DFT results

We ran HSE on a (110)-oriented surface of C16H14CaN2O4 (C2/c) (terminated by a half-occupied layer of H over H, from the bulk band edges) and found that its ionisation energy is 5.9 eV.
We ran HSE on a (0001)-oriented surface of GaSr6N5 (P63/mcm) (terminated by a half-occupied layer of Sr over 2 N, from the bulk band edges) (remark: The ionisation energy lies outside the usual range, so it may be wrong) and found that its ionisation energy is 2.3 eV.
When a (102)-oriented surface of chalcopyrite beryllium silicon nitride (terminated by BeSiN2 over BeSiN2, from the bulk band edges) is calculated with HSE, the ionisation energy is 7.7 eV.
When a (101)-oriented surface of AgBaTeF (P4/nmm) (terminated by Te over AgF, from the bulk band edges) is calculated with r2SCAN+rVV10, the ionisation energy is 4.8 eV.
When a (110)-oriented surface of CdSiAsP (I212121) (terminated by P over CdSi, from the bulk band edges) is calculated with HSE, the ionisation energy is 5.6 eV.
We ran r²SCAN on the (110) surface of AgPdRhO4 (Imma) (ending in half a plane of Ag over 2 O, from the bulk band edges) and found that its ionisation energy is 5.2 eV.
We ran HSE on the (210) surface of Cd4TeSe3 (P-43m) (ending in half a plane of Se over Cd, Te (out of TeSe) and Cd, from the bulk band edges) and found that its ionisation energy is 6.7 eV.
We ran HSE on the (103) surface of Sr3V2H2O5 (Immm) (ending in half a plane of O over Sr, from the bulk band edges) and found that its ionisation energy is 4.2 eV.
We ran HSE on a (11-20)-oriented surface of potassium hexafluorogermanate (K2GeF6) (P63mc) (terminated by 2 F over K2GeF2, from the bulk band edges) and found that its ionisation energy is 10.5 eV.
When a (10-10)-oriented surface of silver fluoride (AgF) (P63/mmc) (terminated by a half-occupied layer of F over Ag, from the bulk band edges) is calculated with r²SCAN, the ionisation energy is 6.3 eV.
We ran HSE on a (101)-oriented surface of TlKBr4 (Pnna) (terminated by Br over Tl, Br, Br, Br and K, from the bulk band edges) and found that its ionisation energy is 8.6 eV.
We ran HSE on a (10-10)-oriented surface of Ta4Ba5O15 (P-3m1) (terminated by a half-occupied layer of O over Ba2TaO2, from the bulk band edges) and found that its ionisation energy is 6.3 eV.